Calculated properties

When trigonal Ti3S2Se2Te2 (P3m1) is calculated with optB88-vdW, the calculated electronic band gap is 0.00 eV.

When C14H10Cl4FeO2S7 (P-1) (at 4 GPa) is calculated with rVV10 (remark: doubtful: the cell isn't fully relaxed), the calculated electronic band gap is 0.04 eV.

When rhombohedral MnCr2SnSe6 (R3) (using the MnCr2GeSe6 cell parameters) is calculated with HSE06, the calculated electronic band gap is 0.66 eV.

When tetragonal CrCuPd6 (P4/mmm) is calculated with HSE06 (remark: not the ground state), the calculated electronic band gap is 0.00 eV.

We ran PBEsol+DMFT on TaMoCo (P3m1) and found that its calculated electronic band gap is 0.00 eV.

When trigonal MgCd3SeTe3 (P3m1) (biaxially strained by -3.6% in the (0001) plane) is calculated with HSE06, the calculated electronic band gap is 1.33 eV.

We ran r2SCAN on rhombohedral CsLaSTe (R3m) (biaxially strained by -2.4% in the (0001) plane) and found that its calculated electronic band gap is 1.76 eV.

When orthorhombic BaCr2O5 (Pmmn) (+1.5% [001] uniaxial strain) is calculated with HSE06, the calculated electronic band gap is 2.83 eV.

We ran HSE03+SOC on tetragonal La3AuN3 (P4/mmm) (+2.25% [100] uniaxial strain) and found that its calculated electronic band gap is 0.00 eV.

When tetragonal Cd5OTe4 (I-4m2) (-1.2% [001] uniaxial strain) is calculated with evGW0@PBEsol, the calculated electronic band gap is 1.07 eV.

We ran HSE06 on orthorhombic B4Al3Sb4As3 (Imm2) and found that its calculated electronic band gap is 0.00 eV.

We ran r2SCAN on tetragonal LiZrPtIn (P4/nmm) and found that its calculated electronic band gap is 0.00 eV.